Computed values

## (001)-oriented Ba<sub>3</sub>BAsS<sub>7</sub> surface [No. 62], outermost layer a half-occupied layer of S, subsurface As
r2SCAN+rVV10 results
position of filled surface states above the valence band edge: 0.11 eV
tensile surface stress τ averaged over in-plane directions: 0.0 N/m

## (010)-oriented perovskite bismuth indate surface [No. 33], outermost layer O, subsurface O and O
DFT-r2SCAN results
position of filled surface states above the valence band edge: 0.28 eV
energy of the lowest unoccupied surface state below the CBM: 0.20 eV
tensile surface stress τ averaged over in-plane directions: 0.8 N/m